Simulation summary

Within r2SCAN+rVV10, a full inhibitor layer of (dimethylamino)trimethylsilane (bound by SiMe3(NMe2) → SiC3H9* + C2H6N*, opening a bond of the surface) on amorphous Si3N4 with 4.3 F and 4.3 NH per nm² (1.16 nm² cell, 0.9 molecules per nm²) (remark: another form might fill its gaps; one patch of a glass that a learned potential made; the slab has a lower form; this layer may not form) is found to have a mean Si–N bond distance between adsorbate and surface of 1.75 angstrom, a mean net Bader charge of the largest adsorbed fragment per molecule of 0.82 e and a shift in the slab cell's dipole moment on inhibitor coverage, relative to the uninhibited surface (positive end towards vacuum counted as positive) of 0.25 e Å.

A full inhibitor layer of bis(dimethylamino)dimethylsilane (bound by SiMe2(NMe2)2 → SiC4H12N* + C2H6N*) on clean TiN(100) surface (1.78 nm² cell, 1.1 molecules per nm²) was studied in r2SCAN+rVV10, where its mean Si–N bond distance between adsorbate and surface equals 1.73 angstrom, its mean N–Ti bond distance between adsorbate and surface equals 2.36 angstrom, its mean net Bader charge of the largest adsorbed fragment per molecule equals 0.75 e and its shift in the slab cell's dipole moment on inhibitor coverage, relative to the uninhibited surface (positive end towards vacuum counted as positive) equals 0.40 e Å.